LDA run on Zr2Te (space group P-3m1) finished: D(E) averaged from about 0.2 eV below to about 0.2 eV above E_F = 0.434 states/eV per atom, mean carrier speed at the Fermi energy = 2.121 10⁵ m/s
PBEsol run on Sr4ZnIn (space group P4/mmm) finished: D(E) averaged from about 0.2 eV below to about 0.2 eV above E_F = 0.756 states/eV per atom
r2SCAN run on A15 Ti3Pd (remark: doubtful: the average over energy may be far from the value at the Fermi level itself, and can even change the other way) finished: D(E) averaged from about 0.2 eV below to about 0.2 eV above E_F = 1.272 states/eV per atom
LDA run on WRh (space group P4/nmm), in the WAg lattice finished: D(E) averaged from about 0.2 eV below to about 0.2 eV above E_F = 0.979 states/eV per atom
HISS run on LaCuN (space group P4/nmm) finished: D(E) averaged from about 0.2 eV below to about 0.2 eV above E_F = 0.203 states/eV per atom
PBEsol run on trigonal BaSi2 (space group P-3m1), +1.5% biaxial strain in the (10-10) plane, other dimensions held finished: D(E) averaged from about 0.2 eV below to about 0.2 eV above E_F = 0.372 states/eV per atom, mean carrier speed at the Fermi energy = 5.804 10⁵ m/s, E_strain = 4.439 meV/atom, average in-plane normal stress (+ tensile, − compressive) = 1.769 GPa
SCAN run on TiAgCu2 (space group Fm-3m) finished: D(E) averaged from about 0.2 eV below to about 0.2 eV above E_F = 0.690 states/eV per atom, mean carrier speed at the Fermi energy = 3.720 10⁵ m/s
PBEsol run on CdNbNi2 (space group P4/mmm), on the lattice of CdNbPt2 finished: D(E) averaged from about 0.2 eV below to about 0.2 eV above E_F = 0.778 states/eV per atom
optB88-vdW run on Ru7Ir (space group Cmm2) finished: D(E) averaged from about 0.2 eV below to about 0.2 eV above E_F = 0.784 states/eV per atom
PBEsol+SOC run on CoB (space group Pnma) finished: D(E) averaged from about 0.2 eV below to about 0.2 eV above E_F = 0.210 states/eV per atom
r2SCAN+D3(BJ) run on Zr2Cu2GeSiP2 (space group P-4m2) finished: D(E) averaged from about 0.2 eV below to about 0.2 eV above E_F = 0.134 states/eV per atom
HLE17 run on Co2HfSi2 (space group I4/mmm), -2% (110) biaxial strain finished: D(E) averaged from about 0.2 eV below to about 0.2 eV above E_F = 0.570 states/eV per atom